We ran transition-state theory with Eckart tunneling on CCSD(T)//ωB97X-D3(BJ) on the gas-phase reaction between SiH2I2 and SiCl2 yielding the insertion product SiHCl2SiHI2 (remark: the same calculation in ωB97M-V missed its lab check on rates; may be far slower at low pressure; its basis overbinds saddles with such heavy atoms, so the barrier is probably too low) and found that its base-10 logarithm of the limiting high-pressure rate constant k∞ in cm³ molecule⁻¹ s⁻¹ at 100 °C is -24.4, its base-10 logarithm of the limiting high-pressure rate constant k∞ in cm³ molecule⁻¹ s⁻¹ at 200 °C is -22.4, its base-10 logarithm of the limiting high-pressure rate constant k∞ in cm³ molecule⁻¹ s⁻¹ at 300 °C is -21.2 and its base-10 logarithm of the limiting high-pressure rate constant k∞ in cm³ molecule⁻¹ s⁻¹ at 400 °C is -20.2.
We ran r2SCAN ΔSCF on r2SCAN+rVV10 geometries on a surface O atom (bonded to 2 Si, and to Al of the adsorbate; 1.5 Å below the adsorbate-free surface's top heavy atom) beside intact adsorbed AlEt3 on amorphous SiO2 with 4.1 Si-CH3 per nm² (coverage 0.69 per nm²) (remark: its lab check passed, but had no case like this; one small patch, and a learned potential made the glass; at best metastable, as a reacted form is lower) and found that its O 1s XPS peak position on a binding-energy scale zeroed at the adsorbate-free surface's vacuum level and calibrated with one measured line is 537.84 eV, its binding energy offset of the oxygen 1s photoemission peak from the substrate's own peak is 0.51 eV, its initial-state O 1s chemical shift referenced to the substrate signal is 0.64 eV and its O 1s XPS shift due to final-state effects, measured from the substrate's own peak is -0.13 eV.
When thermal ALD of ruthenium on the Ru(0001) surface by alternating exposures to first Ru(1,5-cyclooctadiene)(CO)3 and then N2O (doses: 10 Pa for 2 s then 100 Pa for 10 s, with 5 s purges, cod: 1,5-cyclooctadiene) is calculated with a mean-field microkinetic model on r2SCAN+rVV10//rev-vdW-DF2 (worse than guessing on published processes) (remark: this model missed its lab check; the model has no sink for the precursor's carbon, so any that stays limits growth; near this end, the cycles swing, perhaps falsely, and their mean is taken), the T_min of the ALD window (scan range 50–400 °C) is 350 °C.
When the recoil ejection of Cl from the surface of initially bare Mo(110), then modified (added Cl: 3.6 per nm²) (kick along the outward normal to the Cl atom, which has 3 Cl-Mo bonds to the surface and is outermost, 0.84 nm² cell at 0 K, one trajectory after a recoil of 4.735 eV) is calculated with r2SCAN molecular dynamics, the out-of-plane kinetic energy of the chlorine atom at 10.29 fs is 4.09 eV, the out-of-plane kinetic energy of the chlorine atom at 22.45 fs is 3.02 eV, the out-of-plane kinetic energy of the chlorine atom at 36.83 fs is 2.09 eV, the out-of-plane kinetic energy of the chlorine atom at 51.08 fs is 1.50 eV, the out-of-plane kinetic energy of the chlorine atom at 71.48 fs is 1.04 eV and the out-of-plane kinetic energy of the chlorine atom at 95.55 fs is 0.78 eV.
We ran HSE06 (partly with r2SCAN force constants) + T-matrix and Boltzmann transport on Hg on Ga's site in wurtzite GaN in P63mc (charge -1, no free-carrier scattering, 1e20 defects/cm³, 300 K, relaxation-time approximation) (remark: the same calculation in r2SCAN missed its lab check on dopants that give free carriers; the defect's scattering is probably a little low; from a small supercell, whose images affect the defect strongly) and found that its upper cutoff frequency for 50% of the cumulative phonon thermal conductivity is 3.6 THz and its phonon mean free path at 50% cumulative thermal conductivity is 130 nm.
We ran r2SCAN ΔSCF on r2SCAN+rVV10 geometries on a surface Hf atom (bonded to 6 O, and to O of the adsorbate; 1.5 Å below the adsorbate-free surface's top heavy atom) beside the adsorbed product of the step O-H* + Hf(MeCp)2Me(OMe) → O-Hf(MeCp)2(OMe)* + CH4 on hydroxylated monoclinic HfO2(-111), with 2.3 terminal OH and 2.3 bridging OH per nm² (coverage 0.76 per nm²) (remark: its lab check passed, but had no case like this; the product may have lower forms; less sure for a transition metal in a compound) and found that its binding energy offset of the hafnium 4f7/2 photoemission peak from the substrate's own peak is 0.18 eV, its initial-state Hf 4f7/2 chemical shift referenced to the substrate signal is 0.13 eV and its Hf 4f7/2 XPS shift due to final-state effects, measured from the substrate's own peak is 0.05 eV.
When the reactant complex of the gas-phase ligand exchange Co(CH2CHCH2)(CO)3 + BH3 → CoH(CO)3 + BH2CH2CHCH2 (singlet) is calculated with ωB97X-D3(BJ), the molar entropy at 298 K and 1 bar referenced to the isolated reactants is -148.4 J/(mol K), the r_Co–B (extra reactant–reactant bond) is 2.33 angstrom, the Co-B Mayer bond order (extra bond between the reactants) is 0.29, the r_C–B (extra reactant–reactant bond) is 1.54 angstrom, the C-B Mayer bond order (extra bond between the reactants) is 0.92 and the total Hirshfeld charge of the reactant 1 fragment is 0.19 e.
When the gas-phase reaction e + CF3CH2OH → OH⁺ + CF3CH2 + 2e (parent molecule: 2,2,2-trifluoroethanol) is calculated with ωB97M-V//ωB97X-D3(BJ), the reaction threshold energy from thermochemistry at 0 K is 17.01 eV.
We ran r2SCAN with semicore states on an O atom (bonded to 2 In and 2 Zn at 2.09 to 2.18 Å) in low-density a-InGaZnO4 (ρ = 5.24 g/cm³) (defect-free, melt-quenched sample 4) (remark: such values missed their lab check; a learned potential made the glass) and found that its ¹⁷O quadrupole coupling constant (C_Q) is 3.50 MHz.
We ran transition-state theory on r2SCAN+rVV10 on the reaction Si-O + H2 → Si-H + H-O of one molecule with one Si-O bond in Si32C16O48H32 model of organosilicate glass (SiCOH) in which one bridge in four is CH2 (representative scissile bond of 1.63 Å, attacked Si center 4-fold coordinated by O, departing O 2-fold by Si with a bond angle of 144°) (remark: not checked against measurements; the glass is a bond-switching model; may be several orders of magnitude too high; no tunnelling or back reaction) and found that its decadic logarithm of the rate coefficient in s⁻¹ for a molecule in the site neighbouring the bond at 25 °C is -41.4 and its log10(r/s⁻¹) for the per-bond rate r at 25 °C and an equilibrium gas pressure of 1 bar is -42.9.
When gaseous InMe2(OH) (name: hydroxodimethylindium) is calculated with ωB97X-D3(BJ), the zero-point energy correction is 2.296 eV.
When the polar Pca2₁ phase of HfO2 with 6.25 cat.% Al and compensating vacancies on 1.56% of O sites ((001) thin film, in-plane biaxial strain -1%, one Hf30Al2O63 quasirandom supercell, homogeneous ferroelectric switching with the path passing through the tetragonal polymorph) is calculated with HSE06 on r2SCAN+rVV10 geometries (remark: not checked against measurements; the tetragonal structure is distorted), the switching barrier Eb is 63.6 meV per formula unit.
We ran PBE0-D3(BJ) on r2SCAN+rVV10 geometries on the reaction B-N + NH3 → B-NH2 + H-N of one molecule with one B-N bond in sp²-bonded a-BN (attack at the B of one BN3 unit, 1.47 Å bond taken as typical, leaving N shared by 3 B at 110° and 122° to this bond) (remark: barely checked against measurements; the glass is a bond-switching model; other bonds change too; probably about 0.2 eV too low, to judge by coupled cluster on molecules; includes the molecule's move from another atom, where it may react more easily; the attacked bond doesn't fully break) and found that its ΔE‡ relative to the molecule's lowest minimum beside the bond is 2.27 eV.
We ran HSE06 + Boltzmann transport with a constant relaxation time on CaIn2 in P6_3/mmc (at the r2SCAN equilibrium geometry) (remark: the same calculation in r2SCAN missed its lab check on Hall coefficients for a constant mean free path; the mean Hall coefficient's sign depends on the scattering that is assumed; so anisotropic that a polycrystal's value can lie far from the mean) and found that its ordinary low-field Hall coefficient RH for B ∥ a at 295 K (negative for electrons) is 46.3 ×10⁻¹⁰ m³/C, its 295 K low-field ordinary Hall coefficient (B along c, electrons negative, holes positive) is 14.6 ×10⁻¹⁰ m³/C and its ordinary RH at 295 K (low-field limit, directional average, negative if electron-like) is 35.7 ×10⁻¹⁰ m³/C.
We ran transition-state theory on ωB97M-V//PBE0-D3(BJ) on the gas-phase reaction Sn(OiPr)4 → SnH(OiPr)3 + Me2CO (remark: not checked against measurements) and found that its base-10 logarithm of the high-pressure limiting rate constant (in s⁻¹) at 200 °C is -6.2, its base-10 logarithm of the high-pressure limiting rate constant (in s⁻¹) at 300 °C is -2.5 and its base-10 logarithm of the high-pressure limiting rate constant (in s⁻¹) at 400 °C is 0.0.
When the reaction GeH2(g) + Cl* → GeH2Cl* (insertion in a surface bond) at a surface Si atom on Cl-terminated Si(001)-(2×1) (2.36 nm² supercell) is calculated with transition-state theory on HSE06-D3(BJ)//r2SCAN+rVV10 (remark: not checked against measurements), the common logarithm of the rate constant in s⁻¹ for the adsorbed reactant to cross the barrier at 800 °C is 11.8 and the common logarithm of the rate constant in s⁻¹ for the adsorbed reactant to cross the barrier at 1000 °C is 11.9.
When a Ga atom (neighbours O at 1.85, 1.86 and 1.87 Å; nearest metal In at 3.02 Å; 1.77 Å from the defect) with the most spin in its sphere at an O vacancy holding one H (charge 0; as H on metal; the missing O was bonded to 3 Ga; nearest metals Ga at 1.8 Å, In at 2.0 Å, Ga at 2.7 Å, Ga at 3.3 Å and Ga at 3.4 Å) in amorphous In-Ga oxide (In:Ga = 1:1) is calculated with HSE06 on r2SCAN geometries (remark: a learned potential made the glass; this form is never the stable one in HSE06), the spin-up minus spin-down s-electron count in the atomic PAW sphere is 0.080 electrons, the l = 1 projected spin population in the atom's PAW augmentation sphere is 0.107 electrons and the d-orbital spin population in the atom's PAW sphere is 0.009 electrons.
When Ir(MeCp)(chd) adsorbed on Ir(111) precovered with 5.6 CO per nm² (1.61 nm² cell, chd: 1,3-cyclohexadiene) is calculated with optB88-vdW//rev-vdW-DF2 (remark: the same calculation in rev-vdW-DF2 missed its lab check on clean surfaces; includes a transfer of charge that depends on the cell, and is probably overstated), the adsorption energy ΔE_ads (exothermic negative) is -1.23 eV.
When the reaction Ru(tmm)(CO)3 → Ru(tmm)(CO)2* + CO* (Ru(tmm)(CO)3 = tricarbonyl(trimethylenemethane)ruthenium) at a full inhibitor layer of acetic acid (bound by AcOH → C2H3O2* + H*; 3.2 per nm²), less one molecule per cell, on pristine C54-TiSi2(001) (1.57 nm² periodic slab, gas held at 10 Pa) is calculated with transition-state theory on r2SCAN+rVV10 (remark: not checked against measurements; a spectator ligand has slipped on or left its metal; from a constrained structure, not a true saddle; the product can fall back, so it assumes a further step that takes 1 s; the slab has a lower form; with estimated vibrations), the log10 of the net rate per site in s⁻¹ at 150 °C, for this reaction in the absence of competing ones is -10.9, the log10 of the net rate per site in s⁻¹ at 250 °C, for this reaction in the absence of competing ones is -11.7 and the log10 of the net rate per site in s⁻¹ at 350 °C, for this reaction in the absence of competing ones is -12.3.
When gaseous [V(OMe)4]2 is calculated with ωB97M-V//PBE0-D3(BJ) (remark: a ground state's spin is unsure), the multiplicity (2S + 1) of the ground state is 3.
We ran r2SCAN+rVV10 on anatase TiO2 co-doped with 2 In and 1 Mo on Ti sites per 8 formula units (most stable of the configurations tested, unstressed, P1 space group) (remark: not checked against measurements) and found that its shortest unit-cell edge is 3.778 angstrom, its intermediate unit-cell length is 3.806 angstrom, its longest unit-cell edge is 10.212 angstrom, its unit-cell volume per formula unit (V/Z) is 36.66 Å3 and its maximum atomic displacement from ideal positions is 0.70 angstrom.
We ran scalar-relativistic LDA on an isolated In⁰–Hg⁰ atom pair (lowest-lying state found, unrestricted orbitals) (remark: unlike r2SCAN's) and found that its difference between the numbers of majority- and minority-spin electrons at 0.6 Å is 3 and its difference between the numbers of majority- and minority-spin electrons at 1.2 Å is 1.
We ran r2SCAN on r2SCAN+rVV10 geometries on one Ne atom in hydrogenated amorphous carbon (a-C:H) with 36% H (modelled as C96H54) (remark: not checked against measurements; the glass is a bond-switching model) and found that its median permeation barrier over 5 cells (highest point on the lowest-barrier path through the glass, relative to the free gas) is 0.89 eV and its overall diffusion barrier along the optimal minimum-energy path (MEP) through the glass, referenced to the lowest-energy site (5-cell median) is 0.85 eV.
When the gas-phase ligand-exchange reaction WO2Cl2 + Si2H6 → WH(O)2Cl + SiH3SiH2Cl is calculated with transition-state theory with Eckart tunneling on CCSD(T)//ωB97X-D3(BJ) (remark: not checked against measurements; its basis overbinds saddles with such heavy atoms, so the barrier is probably too low), the base-10 logarithm of the limiting high-pressure rate constant k∞ in cm³ molecule⁻¹ s⁻¹ at 100 °C is -29.0, the base-10 logarithm of the limiting high-pressure rate constant k∞ in cm³ molecule⁻¹ s⁻¹ at 200 °C is -26.0, the base-10 logarithm of the limiting high-pressure rate constant k∞ in cm³ molecule⁻¹ s⁻¹ at 300 °C is -24.0 and the base-10 logarithm of the limiting high-pressure rate constant k∞ in cm³ molecule⁻¹ s⁻¹ at 400 °C is -22.5.